Calculated properties

| Crystal | Symmetry | Functional | Result |
|---|---|---|---|
| LiGeS2 | R-3m, rhombohedral | r2SCAN+rVV10 | magnetic moment per atom 0.00 μB/atom |
| TcGe | P213, cubic | r²SCAN | atomic volume 14.5 A^3/atom |